Computed values

Within DFT-PBEsol, the (110) surface of tetragonal AgCoAl (space group I4mm, no. 107) (t_film = 8.2 Å) is found to have a surface energy of 1.8 J/m².